DFT results

## SiCl4 adsorbed on Si(100)-(2×1), with one OH and one H on each dimer, and every OH on the same side of the row, coverage 0.85 per nm², intact
r2SCAN+rVV10 results
shortest nonbonded distance from adsorbate Cl to surface H: 2.78 Å
largest change in Si-Cl bond length on adsorption: 0.010 Å

## one phosphorus atom incorporated on the tantalum sublattice of Al3Ta at 1.3 Å below the aluminum-terminated (110) face, P displaced from the lattice site after relaxation
rev-vdW-DF2 results
remark: this method missed its lab check on pure metals
substitution energy (P taken from gaseous PH3 minus 3/2 H2, Ta returned to solid Ta): 1.40 eV
segregation energy (from the like site 4.0 Å deep, negative if this site is favored): -0.20 eV

## amorphous InGaZnO_x (In/Ga/Zn molar ratio 5/1/3), O atom (neighbours Ga at 1.89 Å (which has 4 O), Zn at 2.02 Å (4 O), In at 2.24 Å (6 O), In at 2.35 Å (5 O); 3.54 Å from the defect) at an O vacancy holding one H (charge +1; as H on metal; the missing O was bonded to 3 In and 1 Zn; nearest metals Zn at 1.6 Å, In at 2.1 Å, In at 2.6 Å, Zn at 3.0 Å and In at 3.0 Å)
HSE06 on r2SCAN geometries results
remark: such values missed their lab check; a learned potential made the glass; the sign means little, as η is near 1
quadrupole coupling C_Q of ¹⁷O: 1.29 MHz
field-gradient asymmetry η: 0.97

## vitreous SiO2, reaction Si-O + HCl → Si-Cl + H-O of one molecule with one Si-O bond, in the reactant complex for cleavage of one typical Si–O bond (length 1.61 Å, Si–O–Si angle 158°, Si center bound to 4 O, departing O to 2 Si)
r2SCAN+rVV10 results
remark: a learned potential made the glass
distance from the attacked Si to the leaving O: 1.61 Å
distance from the attacked Si to the molecule's Cl: 3.54 Å
distance from the molecule's Cl to the transferred H: 1.29 Å
distance from the leaving O to the transferred H: 2.69 Å

## *CH2NCCH → *CHCNCH + *H on the Al/Co-terminated CoAl(110) facet
optB88-vdW//rev-vdW-DF2 results
remark: the same calculation in rev-vdW-DF2 missed its lab check
activation barrier from the adsorbed reactant: 0.43 eV
energy of the transition state relative to the gas-phase reactant: -2.78 eV

## In-Zn-O in the amorphous phase (In:Zn at. ratio 1:5), Zn atom (bonded to 4 O; 2.56 Å from the defect) at interstitial H (charge +1; as a hydroxyl; nearest metals Zn at 2.4 Å, Zn at 2.5 Å, Zn at 2.6 Å, Zn at 2.6 Å and Zn at 2.7 Å)
HSE06 on r2SCAN geometries results
remark: such values missed their lab check; a learned potential made the glass; includes a lasting rearrangement of the glass
quadrupole coupling C_Q of ⁶⁷Zn: 29.6 MHz

## tantalum(IV) carbide (No. 225), ruthenium diffusing by the vacancy mechanism, C sublattice, paired with V_C, rich limits at the elemental references or the onset of spontaneous vacancy formation, other compounds not considered
PBEsol on r2SCAN geometries results
remark: the same calculation in r2SCAN missed its lab check; diffusion in real samples may be far faster
activation energy of diffusion with equilibrium vacancies (Ta-rich): 2.61 eV
activation energy of diffusion with equilibrium vacancies (C-rich): 3.04 eV

## m-hafnium(IV) oxide, yttrium at the hafnium position, charge +1, spin 1, about C1 symmetry, nucleus: Hf with 7 O at 2.04 to 2.22 Å, 2.14 Å from the atom with the most spin
HSE06 results
remark: a lower, rearranged state exists; the isotropic part lacks core polarization
principal ¹⁷⁷Hf hyperfine value (smallest in size): -8.53 MHz
principal ¹⁷⁷Hf hyperfine value (middle in size): -9.06 MHz
principal ¹⁷⁷Hf hyperfine value (largest in size): -9.99 MHz

## the gas-phase dissociation InH2(OiPr) → InH(OiPr) + H
B2GP-PLYP-D3(BJ)//ωB97X-D3(BJ) results
remark: not checked against measurements
bond dissociation energy at 0 K: 2.83 eV

## elementary step cyclo[CH2CH2CH2CH2CH]* → cyclo[CH2CH2CH2CHCH]* + H* on the Mo(111) surface
RPBE//rev-vdW-DF2 results
remark: not checked against measurements
reaction energy (each species adsorbed separately): -0.36 eV

## In-Ga-O in the amorphous phase (In:Ga at. ratio 1:2), O atom (neighbours Ga at 1.87 Å (which has 5 O), Ga at 1.95 Å (5 O), In at 2.11 Å (3 O); 3.83 Å from the defect) at an O vacancy holding one H (charge 0; as H on metal; the missing O was bonded to 1 In and 3 Ga; nearest metals Ga at 2.1 Å, In at 2.1 Å, Ga at 2.3 Å, Ga at 2.4 Å and Ga at 3.3 Å)
r2SCAN results
remark: a learned potential made the glass; this form is never the stable one in HSE06
net s spin on the atom (in its PAW sphere): 0.005 electrons
net p spin on the atom (in its PAW sphere): 0.050 electrons

## pristine (0001) facet of Ru, ordered monolayer of the phosphonic acid C8H19O3P (R-PO(OH)2 → RPO3H* + ½ H2, R = octyl), 3.17 molecules/nm², 1 per cell
rev-vdW-DF2 results
number of gauche bonds in the tails: 0 per cell
mean number of bonds to the surface: 3 per molecule
mean bond length from the molecule's O to the surface's Ru: 2.29 Å